DFT results

## (Zn, Hf)-codoped w-Al0.67Sc0.33N with Zn on 2.08% and Hf on 2.08% of cation sites, 0 GPa, Al30Sc16HfZnN48 quasirandom supercell, single configuration
PBEsol results
longitudinal sound speed along c at open circuit: 8.09 km/s